GGA-PBEsol run on ordered Hf0.5Zr0.5O2 in P-4m2 finished: lowest optical phonon frequency at Γ (imaginary shown as negative) = 98.35 cm^-1, mean high-frequency relative permittivity = 5.365
GGA-PBEsol run on Al2Ru in I4/mmm, at p = 4 GPa finished: lowest optical phonon frequency at Γ (imaginary shown as negative) = 270.3 cm^-1
GGA-PBEsol run on BaTe2 (barium ditelluride) in I4/mcm, (001) in-plane biaxial strain of -1% finished: lowest optical phonon frequency at Γ (imaginary shown as negative) = -35.52 cm^-1
MACE-MPA-0 (machine-learned potential) run on GeHfSe8Si2 in P3m1 finished: lowest optical phonon frequency at Γ (imaginary shown as negative) = -64.69 cm^-1
optB88-vdW run on inverse perovskite InLa3N finished: lowest optical phonon frequency at Γ (imaginary shown as negative) = 79.74 cm^-1
GFN1-xTB (tight binding) run on ordered Sn0.1875Si0.3125Ge0.5 in Cm, ordered Cm structure with 50% unlike-atom pairs finished: lowest optical phonon frequency at Γ (imaginary shown as negative) = 32.77 cm^-1
GGA-PBE run on Ba2O6PbSn in P4/mmm finished: lowest optical phonon frequency at Γ (imaginary shown as negative) = 67.84 cm^-1
PET-MAD-S 1.6 (machine-learned potential) run on Cd3SeTe2 in P3m1 finished: lowest optical phonon frequency at Γ (imaginary shown as negative) = 23.58 cm^-1
r²SCAN run on Al3Te4 in Fd-3m, on the lattice of In3Te4 finished: lowest optical phonon frequency at Γ (imaginary shown as negative) = 48.11 cm^-1
GGA-PBEsol run on In2LiRh in Fm-3m finished: lowest optical phonon frequency at Γ (imaginary shown as negative) = 141.5 cm^-1
PET-MAD-S 1.6 (machine-learned potential) run on AgAsBr6Cs2 in P4/mmm finished: lowest optical phonon frequency at Γ (imaginary shown as negative) = -79.05 cm^-1
GGA-PBE run on BiSbO4 (bismuth antimonate) in Cmmm, at p = 4 GPa finished: lowest optical phonon frequency at Γ (imaginary shown as negative) = 46.76 cm^-1
GFN1-xTB (tight binding) run on ordered Ge0.125Si0.875 in P-4m2, (001) in-plane biaxial strain of -3% finished: lowest optical phonon frequency at Γ (imaginary shown as negative) = 84.31 cm^-1
GGA-PBE run on cubic mercuric telluride in F-43m, +0.8% uniaxial strain parallel to [110] finished: lowest optical phonon frequency at Γ (imaginary shown as negative) = 95.79 cm^-1
BLYP run on cubic Cs2NaFeF6 in Fm-3m finished: lowest optical phonon frequency at Γ (imaginary shown as negative) = 73.19 cm^-1
SevenNet-l3i5 (machine-learned potential) run on VSi2C3 in P3m1 finished: lowest optical phonon frequency at Γ (imaginary shown as negative) = 40.31 cm^-1
GGA-PBE run on AlGaHg2O4 in P-3m1 finished: lowest optical phonon frequency at Γ (imaginary shown as negative) = -86.09 cm^-1
GGA-PBE run on HgMgTe4Zn2 in P-4m2, uniaxial strain ∥ [100]: -2.25%, transverse dimensions constant finished: lowest optical phonon frequency at Γ (imaginary shown as negative) = 25.36 cm^-1
optB88-vdW run on HfS2 (hafnium disulphide) in P-3m1, in the unit cell of HfSe2 finished: lowest optical phonon frequency at Γ (imaginary shown as negative) = 125.5 cm^-1
GGA-PBE run on alpha-germanium monotelluride, (0001) in-plane biaxial strain of +2.25% finished: lowest optical phonon frequency at Γ (imaginary shown as negative) = 64.80 cm^-1
GGA-PBEsol run on CdHgSe2 in P3m1, -4.5% biaxial strain in the (11-20) plane finished: lowest optical phonon frequency at Γ (imaginary shown as negative) = 23.50 cm^-1
WC run on MoSSe, sheet finished: lowest optical phonon frequency at Γ (imaginary shown as negative) = 205.1 cm^-1
PET-OMat-S (machine-learned potential) run on GeSi11C2 in R3m finished: lowest optical phonon frequency at Γ (imaginary shown as negative) = 57.48 cm^-1
PET-OMAD-S+D3(BJ) (machine-learned potential) run on WMoSe4 in P-6m2, +2.25% biaxial strain in the (0001) plane, other dimensions held finished: lowest optical phonon frequency at Γ (imaginary shown as negative) = 28.53 cm^-1